{"compound": "CdIn4Sb4Se", "space_group": "R3m", "method": "r2SCAN+rVV10", "remark": "no self-trapped carrier was found", "self-trapped hole (STH) binding energy [eV]": 0.00}